| formula | space group | functional | result |
|---|---|---|---|
| NiCu3 | R-3m | GGA-PBEsol | density of states within about 0.2 eV of the Fermi level 0.515 states/eV per atom; Drude plasma energy (mean over directions) 6.414 eV; Drude plasma energy (in the basal plane) 6.633 eV; Drude plasma energy (along c) 5.950 eV; resistivity times mean free path, ρλ (mean over directions) 7.266 10⁻¹⁶ Ω m²; resistivity times mean free path, ρλ (in the basal plane) 6.340 10⁻¹⁶ Ω m² |
| La3InC | Pm-3m | r²SCAN | density of states within about 0.2 eV of the Fermi level 0.577 states/eV per atom |